First-principles data

Task: estimate the r²SCAN result for rhombohedral InGa₃P₂As₂ (space group R3m, no. 160) (+3.38% shear strain between [0001] and [1-100]).
Answer: frequency of the lowest Γ-point optical mode (negative values denote imaginary frequencies) 43.40 cm-1

Task: estimate the GGA-PBEsol result for trigonal Al₄N₃P (space group P3m1, no. 156) (at 12 GPa).
Answer: frequency of the lowest Γ-point optical mode (negative values denote imaginary frequencies) 77.09 cm-1

Task: estimate the HSE result for PbZn3Se2STe (space group Cm).
Answer: frequency of the lowest Γ-point optical mode (negative values denote imaginary frequencies) 53.27 cm-1

Q: What does r²SCAN give for monoclinic LaBrClI (space group Pm, no. 6) (+2.25% shear strain between [100] and [010])?
A: The frequency of the lowest Γ-point optical mode (negative values denote imaginary frequencies) is 60.06 cm-1.

Task: estimate the BEEF-vdW result for trigonal Pb₂SnSSe₂ (space group P-3m1, no. 164) (+1% biaxial strain in the (10-10) plane).
Answer: frequency of the lowest Γ-point optical mode (negative values denote imaginary frequencies) -45.90 cm-1

Task: estimate the MACE-MPA-0 (machine-learned potential) result for tetragonal ReAg₈ (space group I4/mmm, no. 139).
Answer: frequency of the lowest Γ-point optical mode (negative values denote imaginary frequencies) 77.68 cm-1

Q: What does PET-OMat-S (machine-learned potential) give for Cu2ZnSnS4 (space group I-42m) (+2.25% uniaxial strain along [100], other dimensions held)?
A: The frequency of the lowest Γ-point optical mode (negative values denote imaginary frequencies) is 72.26 cm-1.

Task: estimate the GGA-PBEsol result for chalcopyrite magnesium silicon phosphide (+3% uniaxial strain along [100]).
Answer: frequency of the lowest Γ-point optical mode (negative values denote imaginary frequencies) 116.3 cm-1, lattice thermal conductivity (κxx + κyy + κzz)/3 at 300 K 15.61 W/m·K, phonon thermal conductivity κph in the plane normal to c at 300 K 16.76 W/m·K, c-axis lattice thermal conductivity at 300 K 13.31 W/m·K and average lattice thermal conductivity of the isotopically pure crystal at 300 K 15.89 W/m·K